First-principles data

| compound | method | remark | energy barrier measured from the isolated adsorbed reactants [eV] |
|---|---|---|---|
| conversion of adsorbed CH2CHCH2 and adsorbed oxygen into adsorbed CH2CHCH and adsorbed OH on Ru(0001) | RPBE//rev-vdW-DF2 | - | 1.48 |
| conversion of adsorbed CHCHCHCHCCHC and adsorbed oxygen into adsorbed CCHCHCHCCHC and adsorbed OH on Ni(111) | RPBE//rev-vdW-DF2 | - | 1.22 |
| Pt(CH3)2(CO)2* + H* → Pt(CH3)(CO)2* + CH4* on the Si-terminated PtSi(011) surface (b < a < c) | RPBE//rev-vdW-DF2 | - | 1.26 |
| reaction step from Al(CH3)2* and MoCl4* to Al(CH3)2Cl* and MoCl3* on the Mo(110) facet | r2SCAN+rVV10//rev-vdW-DF2 | the same calculation in rev-vdW-DF2 missed its lab check; close to its periodic image, so may depend on the cell's size; only an estimate, as no saddle converged; the top lies below the separated reactants or products | 0.06 |